Simulation summary

compound	space group	case	lab value	method	remark	result
K4BePAs	R3m, rhombohedral	-	-	PET-MAD-S 1.6 (machine-learned potential)	-	cell volume per atom 32.9 Å^3/atom
rutile VO2	P42/mnm, tetragonal	-	-	revTPSS	-	net spin moment 0.33 Bohr magnetons per atom
PtAg2NiSi4 (platinum silver nickel silicide)	Pm, monoclinic	-	-	MACE-MPA-0 (machine-learned potential)	without LO-TO splitting	highest phonon wavenumber at q = 0 (without LO–TO splitting) 351 1/cm
InAl2Sb3 (indium aluminum antimonide)	P3m1, trigonal	-	-	BLYP+D3	-	bulk modulus B 46 GPa
GeCSi6	Cm, monoclinic	-	-	DFT (PBEsol)	-	cell volume per atom 18.0 Å^3/atom
ScPb2SbO6	Imm2, orthorhombic	-	-	DFT (PBE)	-	directional harmonic mean hole mass ⟨1/mh*⟩⁻¹ 0.734 m0
Ga2AlAs3 (gallium aluminum arsenide)	Imm2, orthorhombic	-	-	DFT (PBEsol)	doubtful	calculated density 4.754 g/cm^3
Hg2STe	P3m1	-	-	revPBE+U	without LO-TO splitting	highest phonon wavenumber at q = 0 (without LO–TO splitting) 210 1/cm
HgCdSeTe	Amm2, orthorhombic	on the lattice of HgZnSeTe	-	DFT (PBE)	-	DOS within ~0.2 eV of EF 0.249 states/eV per atom; ⟨vF⟩ 6.778 10⁵ m/s
Hf2ZrO6 (hafnium zirconium oxide)	P-3m1, trigonal	-	-	r2SCAN meta-GGA	-	electron effective mass m* 1.12 m0
ordered Si0.5Ge0.5	Imm2, orthorhombic	-	-	Tersoff (force field)	-	frequency of the lowest Γ-point optical mode (negative values denote imaginary frequencies) 114.5 1/cm
NaCrSe2 (sodium chromium selenide)	R-3m, rhombohedral	-	a = 3.71, c = 20.29 Å (F5_1 type)	DFT (PBEsol)	-	lattice parameter a 3.717 Å; lattice constant c 20.21 Å; calculated density 4.798 g/cm^3; ⟨dNN⟩ 2.636 Å; shortest bond length from Cr to its first coordination sphere 2.530 Å; longest Cr bond length in the first coordination shell 2.530 Å
ScAl3O6 (scandium aluminum oxide)	P-3m1, trigonal	-2% biaxial strain in the (0001) plane	-	DFT (PBEsol)	-	cell volume per atom 9.5 Å^3/atom
YIn2GaN4 (yttrium indium gallium nitride)	Pmm2, orthorhombic	-	-	DFT (PBE)	-	heat of formation -0.17 eV/atom
MoSeTe	P-6m2, hexagonal	-1% biaxial strain in the (0001) plane	-	PBE+D3(BJ)	doubtful	orientationally averaged electronic relative permittivity εr,∞ 17.30; static refractive index n(0) averaged over directions 4.159
ordered Ga0.75Al0.25As	Amm2, orthorhombic	at 1.5 GPa	-	GLLB-SC	-	electron effective mass m* 0.07 m0
Zn2Cd2Se3Te	Pmm2, orthorhombic	-	-	DFT (PBEsol)	doubtful	directional harmonic mean hole mass ⟨1/mh*⟩⁻¹ 0.129 m0
ordered Sn0.2Si0.8C	P3m1, trigonal	-	-	HSE06 hybrid DFT	-	computed electronic band gap 1.47 eV
LaYGa2O6	R32	-	-	DFT (PBEsol)	doubtful: it includes the strain energy of another functional's geometry	heat of formation -2.71 eV/atom
InS (indium sulfide)	C2/m, monoclinic	+0.5% biaxial strain in the (001) plane	unstrained InS (orthorhombic, Pnnm): electron mass 0.4 m_e	PBE+D3(BJ)	-	electron effective mass m* 0.27 m0
NbMoN2 (niobium molybdenum nitride)	P-6m2, hexagonal	at 5 GPa	-	DFT (PBEsol)	-	cell volume per atom 10.1 Å^3/atom
B1 SiC	-	-	SiC (alpha, P63mc): shear modulus 180 GPa (ceramic, 298 K, sintered, nearly fully dense, B and C sintering aids); SiC (phase not stated): longitudinal speed of sound 11.82 km/s (ceramic, 293 K, sintered); SiC (α, P63mc): Young's modulus 466 GPa (ceramic, sintered, Hexoloy), Poisson's ratio 0.16 (ceramic, 1% voids, 3.177 g/cm3)	GFN1-xTB (tight binding)	-	GH 203.2 GPa; modulus of elasticity (Hill average) 475.1 GPa; energy relative to the R-3m phase 644.1 meV atom⁻¹; Poisson's ratio (Hill) 0.169; polycrystalline P-wave velocity 11.90 km s⁻¹
PbTe (lead telluride)	P63/mmc, hexagonal	-	PbTe (Fm-3m): formation enthalpy -70.3 kJ/mol	DFT (PBEsol)	-	heat of formation -0.24 eV/atom
diopside (CaMgSi2O6)	-	+2% biaxial strain in the (001) plane, other dimensions held	-	PET-OMat-S (machine-learned potential)	-	strain energy 6.151 meV atom⁻¹; average in-plane normal stress (+ tensile, − compressive) 4.056 GPa